Computed values

- adsorbate-free Pt(111), Si atom (in C6H18N3Si; bonded to 3 N, and to Pt of the surface) of reacted SiH(NMe2)3 (split into C6H18N3Si (on Pt) and H (on Pt)), adsorbed at an areal density of 0.94/nm²: PBEsol ΔSCF on r2SCAN+rVV10 geometries (remark: not checked against measurements; other products may be lower) core-level Si 2p3/2 binding-energy shift (relative to Si bonded to H and 3 N in gaseous SiH(NMe2)3, after adding the adsorbate-free surface's work function) 0.74 eV
- amorphous In-Zn oxide (In:Zn = 2:1), Zn atom (bonded to 4 O; 3.82 Å from the defect) at interstitial H (charge -1; as a hydroxyl; nearest metals Zn at 2.5 Å, Zn at 2.6 Å, In at 2.7 Å, In at 2.8 Å and In at 2.9 Å): LAK on r2SCAN geometries (remark: such values missed their lab check; a learned potential made the glass; metals trap two of the electrons, and in HSE06 such forms are almost never as stable as charge +1; includes a lasting rearrangement of the glass) ⁶⁷Zn quadrupole coupling C_Q (eQV_zz/h) -24.0 MHz
- free-standing graphene sheet with one Br atom on it and a V6 pore (one missing hexagon) whose 6 edge atoms are replaced by N: transition-state theory on HSE06-D3(BJ) on r2SCAN+rVV10 geometries (remark: not checked against measurements; rough, by a factor of ten or more; no tunnelling) log10 of the hopping rate in 1/s over the barrier through the sheet, from the landing position at 25 °C -1.7, log10 of the hopping rate in 1/s over the barrier through the sheet, from the landing position at 400 °C 6.0
- Al (Fm-3m), random substitution of aluminum by tin, c = 25.0/100 per lattice site: PBEsol (remark: the lattice partly rebuilt itself on relaxing; a cell changed shape, which a film might not allow) minimum interatomic distance r_min for Sn-Sn pairs 2.96 angstrom, minimum Sn–Al nearest-neighbor distance 2.76 angstrom, minimum interatomic distance r_min for Al-Al pairs 2.60 angstrom